Computed values

## Nb₃PtS₈ (space group No. 164)
HSE06+D3(BJ) results
remark: doubtful: the cell and its end members may not have kept one structure
formation energy referenced to the P-3m1 phases of PtS₂ and NbS₂: 122.2 meV/atom